DFT results

Crystal; Case; Method; Remark; Result
amorphous In-Ga-Zn-O (In:Ga:Zn = 1:1:4); O atom (neighbours Ga at 1.86 Å (which has 4 O), Ga at 1.87 Å (4 O), Zn at 1.89 Å (4 O)), melt-quench model no. 3, without defects, 1 eV smearing, energy calibration from the experimental ZnO peak position; r2SCAN with half a core hole; "not checked against measurements; a learned potential made the glass"; "O K-edge σ_abs at peak 1 of 2 1.46 Mb; O K-edge absorption cross section at the 2nd of 2 peaks 0.47 Mb"
Al(acac)(CH3)2 adsorbed on Al/Sc-terminated Al3Sc(111); acac: acetylacetonate; optB88-vdW//rev-vdW-DF2; the same calculation in rev-vdW-DF2 missed its lab check on binding energies; "free energy of adsorption with harmonic vibrational contributions at 200 °C and 10 Pa -0.11 eV; free energy of adsorption with harmonic vibrational contributions at 300 °C and 10 Pa 0.22 eV; free energy of adsorption with harmonic vibrational contributions at 400 °C and 10 Pa 0.54 eV"
hydroxylated α-Al2O3(0001), with 15.3 bridging OH per nm²; "C atom (bonded to 3 H and C; one of 2 alike) of intact adsorbed ZnEt2, coverage 0.73 per nm²"; PBEsol ΔSCF on r2SCAN+rVV10 geometries; not checked against measurements; core-level C 1s binding-energy shift (relative to C bonded to 3 H and C in gaseous ZnEt2) -1.48 eV
Si–Br bond-breaking reaction in water between HF and the Si(SiH3)3–Br cluster model of halogen-etched Si; 1 further explicit water, etchant at 1 mol/L, associative path; r2SCAN-D4/SMD//B3LYP-D4; this method missed its lab check; "ΔG(separated reactants → reactant complex) at 25 °C 33.4 kJ mol⁻¹; Gibbs energy of activation for TS1 measured from the separated reactants (Si-F formation and H transfer, 25 °C) 35.3 kJ mol⁻¹; Gibbs free energy of the intermediate (adduct) relative to the separated reactants at 25 °C 36.1 kJ mol⁻¹; ΔG of the product complex vs. separated reactants (25 °C) 23.6 kJ mol⁻¹"
clean (10-10) surface of AlN; "O atom (in O2; bonded to O, and to Al of the surface; one of 2 alike) of reacted H2O2 (split into O2 (on Al) and 2 × H (on N)), areal coverage of 1.08 per square nanometer"; r2SCAN ΔSCF on r2SCAN+rVV10 geometries; "its lab check passed, but had no case like this; other products may be lower; less sure, as electrons probably drifted into a level that the hole pulls down"; O 1s core ionization energy (relative to the vacuum level of the surface with no adsorbate, calibrated using one experimental peak) 535.46 eV
pristine W(110); "reaction [S]* + Mo(MeCp)(CO)2(NO) → [S]Mo(MeCp)(CO)(NO)* + CO (Mo(MeCp)(CO)2(NO) = dicarbonyl(methylcyclopentadienyl)(nitrosyl)molybdenum) at a full inhibitor layer of butanethiol (bound by BuSH → C4H9* + S* + ½ H2; 2.7 per nm²), in-plane cell area 1.48 nm²"; r2SCAN+rVV10; -; "Mo–S distance between the reacting atoms in the transition state 2.77 Å; Mo–C distance between the reacting atoms in the transition state 2.58 Å"
amorphous InGaZnO4 (cooled at 3 K/ps); "O atom (bonded to 1 In and 2 Ga; 2.91 Å from the defect) at interstitial H (charge -1; as H on metal; nearest metals Zn at 1.6 Å, Zn at 1.8 Å, Ga at 2.8 Å, Ga at 3.0 Å and In at 3.1 Å)"; DFT (r2SCAN); "such values missed their lab check; a learned potential made the glass; usually not the lowest form at this charge"; "¹⁷O C_Q 3.96 MHz; electric field gradient asymmetry parameter 0.26"
Ru(0001), with a quarter layer of O in hcp hollows (2×2); "C atom (in C7H9; bonded to 3 H and C) of the adsorbed product of the step Ru(EtCp)2 → Ru(EtCp)* + EtCp*, coverage 0.99 per nm²"; r2SCAN ΔSCF on r2SCAN+rVV10 geometries; "not checked against measurements; the product may have lower forms; the hole is probably overscreened in this small cell"; "core-level C 1s binding-energy shift (relative to C bonded to 3 H and C in gaseous Ru(EtCp)2, after adding the adsorbate-free surface's work function) 0.22 eV; final-state (screening) part of the C 1s shift (relative to C bonded to 3 H and C in gaseous Ru(EtCp)2, after adding the adsorbate-free surface's work function) -1.61 eV"
amorphous indium gallium zinc oxide (In:Ga:Zn = 1:2:1 in atomic ratio) with interstitial hydrogen; mean value over the sites; HISS; "a learned potential made the glass; not checked against measurements; in r2SCAN it would probably ionise first at some sites"; lowest Em for one H jump from metal to metal, charge -1 0.95 eV
orthorhombic antipolar HfO2 (space group No. 61, Pbca) containing lutetium on 6.25% of its cation sites and charge-balancing oxygen vacancies on 1.56% of its O sites; zero stress, one Hf30Lu2O63 special quasirandom structure (SQS); DFT (r2SCAN); not checked against measurements; energy relative to the polar orthorhombic Pca2_1 phase -11.9 meV per formula unit
the reaction Al(CH3)* → Al* + CH3* on Mo(111); -; r2SCAN+rVV10//rev-vdW-DF2; this method puts whole depositions too far uphill; reaction energy for separately adsorbed reactants and products -0.26 eV
pristine Cu(111); "reaction HfCl4 → HfCl3* + Cl* at a full inhibitor layer of ethanethiol (bound by EtSH → C2H5S* + ½ H2; 6.1 per nm²), in-plane cell area 1.48 nm²"; rev-vdW-DF2//r2SCAN+rVV10; "not checked against measurements; from a constrained structure, not a true saddle; includes a rearrangement of the surface; the inhibitors move aside, over an unknown barrier"; "TS energy relative to separated reactants 0.69 eV; energy barrier with respect to the adsorbed state 0.96 eV; change in transition-state energy on inhibition, inhibited minus uninhibited, most favourable site on each surface 1.32 eV"